DFT results

1. (11-20) O6 Pt1 Sr1 Te1 surface [P312, No. 149], 5.2-Å-thick slab: HSE γ_surf 1.4 J m-2
2. BaAu2GeTe4 [I222], (010) surface, 11.9 Å film: r²SCAN γ_surf 0.2 J m-2